h-BN on monolayer WSe2, Se atom (bonded to 3 W at 2.52 Å; 1.6 Å into the monolayer WSe2 from the interface) in a stack / r2SCAN ΔSCF on HSE06+D3(BJ) geometries (remark: atoms' shifts narrowly missed their lab check; one small model of the interface) / core-level Se 3d binding-energy shift (relative to the mean line inside the monolayer WSe2): 0.00 eV
TaCl5 adsorbed on the fluorinated wurtzite ZnO(10-10) surface with a surface F density of 11.9 nm⁻², not dissociated, surface concentration 0.75E14 cm-2 / r2SCAN+rVV10 (remark: the surface is metastable, as it has a lower form; at best metastable, as a reacted form is lower in r2SCAN+rVV10; a bond of the surface opens) / total Bader charge summed over the adsorbate atoms, net of nuclear charge: 0.06 e / ΔE_vac on adsorption: -0.45 eV
amorphous multicomponent oxide with In, Ga and Zn cations in a mole ratio of 3:1:2, O atom (bonded to 3 In and 1 Zn; 2.66 Å from the defect) at an O vacancy (charge +2; the missing O was bonded to 3 In and 1 Ga; nearest metals Ga at 2.2 Å, In at 2.3 Å, In at 2.4 Å, In at 2.5 Å and Zn at 3.2 Å) / HSE06 on r2SCAN geometries (remark: such values missed their lab check; a learned potential made the glass) / C_Q(¹⁷O): -1.85 MHz
Si (Fd-3m), interstitial O at the perfect screw dislocation, Burgers vector 1/2⟨110⟩, line along ⟨110⟩, core structure: glide set, reconstructed with a double period, one defect per 15.4 Å of line / r²SCAN (remark: this method missed its lab check; the clean core has a lower form, which was corrected for) / dislocation binding energy of the defect with charge 0, positive if attractive: 1.35 eV
Mo/1H-MoTe2 free-standing monolayer with one Te2 double vacancy, both Te atoms of a column removed (one Mo atom) / RPBE on r2SCAN+rVV10 geometries (remark: the same calculation in r2SCAN+rVV10 missed its lab check; the top is a crossing of two electronic states) / relative energy of the permeation transition state (reference: isolated atom): -3.22 eV / saddle-point energy for permeation through the sheet, relative to an adatom on the pristine sheet: -2.64 eV
diffusion of the Al self-interstitial along the coincidence interface of Al3Sc(111) with Ti-terminated TiN(111), matched at 1:4 surface cells, rotated by 0°, TiN strained by -3.4% and -3.4% / r²SCAN (remark: this method missed its lab check; an idealized interface) / segregation energy relative to the same defect in bulk Al3Sc (negative = favourable): -0.61 eV
bare Mo(110) surface, F atom (bonded to 3 Mo of the surface; one of 6 alike) of reacted SF6 (split into S (on Mo) and 6 × F (on Mo)), at a coverage of 0.89/nm² / r2SCAN on r2SCAN+rVV10 geometries (remark: other products may be lower) / Q_Bader of F (ground state): -0.74 e / Bader charge on F in the core-hole state, including the charge of the hole: -0.07 e / increase in the adsorbate's Bader electron population with the core hole (an overestimate of the charge transfer): 0.38 / spread of initial-state F 1s binding-energy shifts over like sites (maximum minus minimum): 0.16 eV
the reaction CH3OH* + Cl* → CH3O* + HCl* on Ru(0001) / harmonic transition-state theory on optB88-vdW//rev-vdW-DF2 (remark: the same calculation in rev-vdW-DF2 missed its lab check on barriers; only an estimate, as no saddle converged) / log10 of the forward rate coefficient in s⁻¹ per surface site at 200 °C, for unit coverages of the reactants: -0.2 / log10 of the forward rate coefficient in s⁻¹ per surface site at 300 °C, for unit coverages of the reactants: 2.2 / log10 of the forward rate coefficient in s⁻¹ per surface site at 400 °C, for unit coverages of the reactants: 3.9 / log10 of the reverse rate constant in s⁻¹ at 300 °C, per site at unit coverages: 11.6